Simulation summary

| Crystal | System | Functional | Remark | net Nb loading per cycle at T = 300 °C [atoms/nm²] | net Si loading per cycle at T = 300 °C [atoms/nm²] | net Nb loading per cycle at T = 400 °C [atoms/nm²] | net Si loading per cycle at T = 400 °C [atoms/nm²] |
|---|---|---|---|---|---|---|---|
| thermally activated (plasma-free) ALD of NbSi2 on NbSi2(10-12) with Si termination, half-cycles in the order NbCl5, SiH2I2 | doses: 10 Pa for 2 s then 100 Pa for 10 s, with 5 s purges | a mean-field microkinetic model on rev-vdW-DF2 (worse than guessing on published processes) | this model missed its lab check; some by-products' volatility is assumed; saturation is unsure, as dense layers rebuild the surface; etching; that may be false, as this functional puts deposition too far uphill; the amount may depend on the film's assumed reach | -4.9 | -9.9 | -5.0 | -10 |